compound	space group	functional	result
Au₄GaZn₂	Cmcm, #63	r2SCAN meta-GGA	imaginary part of the dielectric constant due to interband transitions at 3 eV 7.5; imaginary part of the dielectric constant due to interband transitions at 5 eV 3.7
GaInMg₂Sr	I4mm, #107	r2SCAN meta-GGA	DOS at E_F 0.46 per eV per atom